Calculated properties

| compound | space group | functional | electron effective mass [electron masses] |
|---|---|---|---|
| (C4H8O2S2)(C4H6O4) | P-1, triclinic | r2SCAN+rVV10 | 2.80 |
| Sr3Mn2O6 | R-3c, rhombohedral | r2SCAN+U | 6.40 |
| Sr2MnSnSe5 | Cmc21, orthorhombic | r2SCAN+rVV10 | 0.24 |
| RbSc3F10 | Pmma | DFT-r2SCAN | 2.90 |
| K3LiPtO4 | C2/c, monoclinic | DFT-r2SCAN | 22.00 |
| Ga27As26N | P1, triclinic | DFT-r2SCAN | 0.06 |
| KNbTeO6 | Ima2, orthorhombic | DFT-r2SCAN | 1.20 |
| BiMgFeO5 | P21/c, monoclinic | r2SCAN+U | 0.56 |
| Rb2SrU2O7 | I4/mmm, tetragonal | r2SCAN+U | 4.70 |
| Sr(OH)Br | C2/m | DFT-r2SCAN | 0.38 |
| TaV2MoO6 | R3, rhombohedral | r2SCAN+U | 3.40 |
| delafossite copper gallium oxide | - | DFT-r2SCAN | 0.50 |
| hafnium oxysulfide | P4/nmm, tetragonal | DFT-r2SCAN | 0.40 |
| CrO(SeO4) | P-1, triclinic | DFT-r2SCAN | 0.59 |
| C24H26N4 | P-1, triclinic | r2SCAN+rVV10 | 12.00 |
| ScSbSe3 | P21/m, monoclinic | r2SCAN+rVV10 | 0.81 |